Sr2CaAu (Pnma)
functional: PBEsol
θ_D^el: 148.4 K

Hf3Fe2Ni (P4/mmm), palladium on the nickel site (Pd_Ni), substitution level 1/4
functional: r2SCAN
a: 3.118 angstrom
c-axis length: 9.638 angstrom
average distance from the impurity site to the 8 nearest atoms: 2.792 angstrom
per-atom volume change ΔV/V_0: 1.333 %

InGaAlP3 (Pm), germanium on the gallium site (Ge_Ga) (site 1 of 2), substitution level 1/4
functional: HSE06
remark: doubtful
computed largest E_g near the Fermi energy: 1.032 eV
total spin magnetic moment of the cell: 0.000 μ_B
highest spin magnetic moment among all atomic sites: 0.000 μ_B

BeCdHgS3 (P3m1), neutral sulfur vacancy (V_S) (next to 3 Cd and 1 Hg), supercell of 24 atoms
functional: CAM-B3LYP
computed largest E_g near the Fermi energy: 4.865 eV
computed energy separation between the highest filled and lowest empty states: 4.865 eV